DFT results

the aqueous cleavage of the Si-N bond of Si(NHSiH3)(NH2)2-NH2 (a cluster model of silicon nitride) by H3PO4, 3 further explicit waters, etchant at 1 mol/L, associative path | ωB97M-V/SMD//B3LYP-D4 (remark: this method missed its lab check) | Gibbs energy of the fourth intermediate relative to the separated reactants (adduct, 25 °C) -50.8 kJ/mol | Gibbs energy of the fifth intermediate relative to the separated reactants (adduct, 25 °C) -103.7 kJ/mol
amorphous In-Ga mixed oxide with a molar In-to-Ga ratio of 1:5, O atom (neighbours Ga at 1.88 Å (which has 5 O), Ga at 1.88 Å (4 O), Ga at 2.06 Å (5 O)), melt-quench model no. 5, without defects, 1 eV smearing, energy calibration from the experimental ZnO peak position | r²SCAN with a full core hole (remark: such values missed their lab check; a learned potential made the glass) | onset of the O K-edge absorption (where the cross-section reaches 0.25 Mb) 532.65 eV | centroid of the O K-edge absorption (over 528 to 548 eV) 539.10 eV | peak energy of the O K-edge absorption (1st of 3 peaks) 534.2 eV | peak energy of the O K-edge absorption (2nd of 3 peaks) 540.6 eV | peak energy of the O K-edge absorption (3rd of 3 peaks) 544.8 eV
HfO₄Zr (space group P2₁, No. 4), tantalum replacing hafnium, alloy with ordered site occupancies | HSE06 | distance from the Ta atom to its nearest neighbour, O (charge -4) 2.06 Å | displacement of the Ta atom from the lattice site (charge -4) 0.64 Å
Al3Sc (space group Pm-3m), randomly placed interstitial F atoms, 12.0 per 100 lattice sites | r²SCAN on PBEsol geometries (remark: the interstitials may not be on their most stable site; not fully relaxed) | density of states at the Fermi level 0.34 states/(eV atom)
extra tantalum atom in fluorosilicate glass (SiOF) with F content of 7%, total charge +3, EF halfway between the band edges, sample mean over cells with the metal at each cell's lowest-energy site | DD-PBE0 on r²SCAN geometries (remark: not checked against measurements; the glass is a bond-switching model; this method may prefer other sites) | solution energy (against a free Ta atom) -1.66 eV
phosphosilicate glass with one P to eight Si (modelled as Si32P4O74), reaction P=O + H2 → P(H)-OH of one molecule with one P=O bond, at one 1.45 Å bond picked for a low transition state, with the attacked P bonded to 4 O, and the double bond's O to 1 P | PBE0-D3(BJ) on r²SCAN+rVV10 geometries (remark: the same calculation in r2SCAN+rVV10 missed its lab check on reaction energies; the glass is a bond-switching model) | reaction energy (from the free gas and the empty glass, negative if favourable) 0.41 eV
bare RuAl(110), ordered monolayer of the carboxylic acid C11H5F17O2 (R-COOH → RCOO* + ½ H2, R = 1H,1H,2H,2H-perfluorodecyl) | optB88-vdW on rev-vdW-DF2 geometries (remark: this kind of calculation missed its lab check; r2SCAN+rVV10's magnetism here may be an artefact) | packing density with the lowest energy per molecule (out of 2.28, 2.66 and 3.19) 2.66 molecules/nm²
ZnInGaO4 (space group R3m), P on In's site, ordered model, charge +2, no free-carrier scattering, 1e20 defects/cm³ | PBEsol (partly with r²SCAN force constants) + T-matrix and Boltzmann transport (remark: the same calculation in r2SCAN missed its lab check on dopants that give free carriers; the defect's scattering is probably a little low; the real, disordered material conducts heat much less well) | lattice thermal conductivity at 300 K (along c) 14.0 W/(m K)
diamond(111), with one H on each top C atom, after replacing 9.1 H per nm² by Cl, 0.88 nm² surface cell | r²SCAN+rVV10 (remark: from a provisional projection) | mean Cl-C ICOHP (added Cl bonded to 1 C) -7.19 eV | mean Cl-C bond order ICOBI (added Cl bonded to 1 C) 0.92
Al(C₂H₅)₃Cl* dissociation to Al(C₂H₅)₃* + Cl* on the (110) face of Al-terminated D0₂₃ (ZrAl3-type) ZrAl₃ | harmonic transition-state theory on RPBE//rev-vdW-DF2 (remark: only an estimate, as no saddle converged; further bonds break past the saddle) | log10 of the forward rate constant in s⁻¹ (200 °C) 9.9 | log10 of the forward rate constant in s⁻¹ (300 °C) 10.5 | log10 of the forward rate constant in s⁻¹ (400 °C) 10.9 | log10 of the backward rate constant in s⁻¹ (300 °C, per site at unit coverages) 10.7
pristine surface of amorphous Al₂O₃, C atom (in C2H3O2; bonded to 3 H and C) of reacted acetic acid (split into C2H3O2 (on Al) and H (on O)), adsorbed at a surface density of 0.90 × 10¹⁴ per cm² | r²SCAN ΔSCF on r²SCAN+rVV10 geometries (remark: not checked against measurements; one small patch, and a learned potential made the glass; other products may be lower) | core-level C 1s binding-energy shift (relative to C bonded to 3 H and C in gaseous AcOH) -0.53 eV | initial-state part of the C 1s shift (relative to C bonded to 3 H and C in gaseous AcOH) 0.19 eV | final-state (screening) part of the C 1s shift (relative to C bonded to 3 H and C in gaseous AcOH) -0.72 eV
cyclo[C(CH₃)(O)CHCHCHCH]_ad → CH₃C(O)CHCHCHCH_ad on the (111) surface of Pt | rev-vdW-DF2 | C-C distance in the transition state (breaking bond) 2.25 Å | magnitude of the transition state's imaginary frequency (rigid slab) 396 cm-1 | net Bader charge on the adsorbate in the transition state -0.15 e | zero-point correction to the forward barrier -0.08 eV
wurtzite GaN, rhodium replacing gallium, charge +1, spin 1/2, about C1 symmetry, nucleus: N with 3 Ga at 1.94 to 1.99 Å and 1 Rh at 1.98 Å, 1.98 Å from the atom with the most spin | HSE06 | isotropic ¹⁴N hyperfine coupling a 17.3 MHz | axial ¹⁴N hyperfine coupling b (A∥ = a + 2b) 7.28 MHz | quadrupole coupling eQVzz/h of ¹⁴N 1.54 MHz | field-gradient asymmetry η 0.19 | net spin on the atom (in its Voronoi cell) 0.128 electrons | net s spin on the atom (in its PAW sphere) 0.007 electrons
amorphous GeO2, one triplet O2 molecule, at one cell's lowest site, centred 2.76 Å from the nearest atom of the undisturbed glass, closest contact O to O 2.87 Å | r²SCAN+rVV10 (remark: not checked against measurements; a learned potential made the glass; the search can miss sites where the gas takes an electron or reacts) | solution energy (from the free gas, negative if bound) -0.30 eV | zero-point correction to the solution energy 0.03 eV
β-Si₃N₄(0001) terminated with 6.0 NH₂ and 6.0 NH groups per nm², reaction N-H* + TiBr4 → N-TiBr3* + HBr (first ligand exchange), 1.50 nm² supercell | transition-state theory on RPBE//r²SCAN+rVV10 (remark: r2SCAN+rVV10 missed its lab check on barriers; a lower path may exist) | log10 of the rate of crossing the barrier in s⁻¹ (from the gas at 1 Torr, per free site, 100 °C) -18.3 | log10 of the rate of crossing the barrier in s⁻¹ (from the gas at 1 Torr, per free site, 200 °C) -14.5 | log10 of the rate of crossing the barrier in s⁻¹ (from the gas at 1 Torr, per free site, 300 °C) -12.0 | log10 of the rate of crossing the barrier in s⁻¹ (from the gas at 1 Torr, per free site, 400 °C) -10.2
dissociation of adsorbed SiH₂Cl₂ into adsorbed SiH₂Cl and Cl on the Ni-covered, Si-terminated NiSi₂(111) surface (15.6 Ni nm⁻²), surface cell area 1.15 nm² | harmonic transition-state theory on rev-vdW-DF2 (remark: this method missed its lab check on clean surfaces' barriers; an adsorbed state may be short-lived; it may split as it lands) | log10 of the forward rate constant in s⁻¹ (200 °C) 10.2 | log10 of the forward rate constant in s⁻¹ (300 °C) 10.6 | log10 of the forward rate constant in s⁻¹ (400 °C) 10.9
amorphous In-Ga mixed oxide with a molar In-to-Ga ratio of 1:2, O atom (neighbours Ga at 1.82 Å (which has 4 O), Ga at 1.93 Å (5 O), Ga at 2.01 Å (5 O)), melt-quench model no. 5, without defects, 1 eV smearing, energy calibration from the experimental ZnO peak position | LAK with a full core hole on r²SCAN geometries (remark: not checked against measurements; a learned potential made the glass) | peak cross-section of the O K-edge absorption (1st of 2 peaks) 1.22 Mb | peak cross-section of the O K-edge absorption (2nd of 2 peaks) 0.69 Mb
Zn on Al's site near the interface of amorphous Al2O3 on amorphous InGa3Zn2O8, 5.2 Å into the amorphous Al2O3 from interface 1, at a site bonded to 6 O | HSE06 (remark: one site in one model) | net spin moment (charge state -1) 0.00 μB | length of the Zn atom's shortest bond, to O (charge state -1) 1.899 Å | intrinsic atomic orbital (IAO) charge of the Zn atom (charge state -1) 1.58 e
interstitial H in amorphous In-Al-Zn oxide (In:Al:Zn = 3:1:2), 154-atom sample no. 3 | r²SCAN + transition-state theory (remark: a learned potential made the glass; not checked against measurements) | ratio of the proton's diffusivity to the deuteron's (at 100 °C) 1.5 | ratio of the proton's diffusivity to the deuteron's (at 200 °C) 1.4 | ratio of the proton's diffusivity to the deuteron's (at 300 °C) 1.4 | ratio of the proton's diffusivity to the deuteron's (at 400 °C) 1.3
(Ca, Ti) co-doped layered hexagonal GaN with 8.33% Ca and 8.33% Ti on the cation sites, layers held flat, εxx = εyy = +2% referred to the wurtzite phase's (0001) plane, one SQS realization, Ga₄₀Ca₄Ti₄N₄₈ | r2SCAN (remark: not checked against measurements) | lattice constant a 3.311 Å | lattice constant c 4.810 Å
gas-phase silylation reaction Mo(CH₂CHCH₂)₄ + Si₂H₆ → Mo(CH₂CHCH₂)₃(SiH₃) + SiH₃CH₂CHCH₂ | PBE0-D3(BJ)//ωB97X-D3(BJ) (remark: not checked against measurements) | reaction enthalpy at 298 K 0.4 kJ/mol
bare Al(111) surface, ordered monolayer of the thiol C6H5F9S (R-SH → RS* + ½ H2, R = 1H,1H,2H,2H-perfluorohexyl), coverage 2.9 molecules nm⁻², 1 per surface cell | optB88-vdW on rev-vdW-DF2 geometries (remark: this kind of calculation missed its lab check; such changes were mostly too negative; noisy by about 0.05 eV; a thicker slab binds a little more weakly) | change in work function on coating 0.25 eV
α-cristobalite SiO2(101) with 4.9 single silanols per nm², band of the Si-Cl stretch of Cl bonded to Si (one mode per cell) at the reacting site after the step O-SiMe3* + SiH2Cl2 → O-SiH2Cl* + SiMe3Cl (earlier: SiMe3(NMe2) binds at O-H and loses NMe2 as HNMe2), 1.6 nm² cell | rev-vdW-DF2 (remark: not checked against measurements; the product may have lower forms) | infrared intensity (per cell, field normal to the surface) 4.3 km/mol
amorphous Ga-Zn mixed oxide with a molar Ga-to-Zn ratio of 5:1, O atom (bonded to 2 Ga and 2 Zn; 3.95 Å from the defect) at an O vacancy with one H 2.9 Å away (charge -1; as H on metal; the missing O was bonded to 3 Ga; the metals nearest to the vacant site are Ga at 1.5 Å, Ga at 1.6 Å, Ga at 2.1 Å, Ga at 3.1 Å and Ga at 3.5 Å) | r2SCAN (remark: not checked against measurements; a learned potential made the glass; metals trap two of the electrons; without the cell's charged background, about 0.2 eV higher per unit of positive charge; with the core hole its sign may differ) | initial-state O 1s binding-energy shift (relative to its element's mean in the defect-free film) 0.05 eV | initial-state O 1s binding-energy shift (relative to the same atom without the defect) -0.06 eV